Simulation summary

Compound, Space group, Method, Remark, Result
rhombohedral scandium orthoaluminate (ScAlO3), R-3c, LDA, -, electron effective mass 2.19 m₀
tetragonal Ca2GaSn, P4/mmm, PBEsol, without LO-TO splitting, top zone-centre optical mode 215 cm⁻¹